Calculated properties

TlMo3S3 (P63/m) was studied in HSE06 with spin-orbit coupling, where its computed band gap equals 0.0 eV. GaCoGe2 (Cmcm) was studied in PBEsol, where its computed band gap equals 0.0 eV.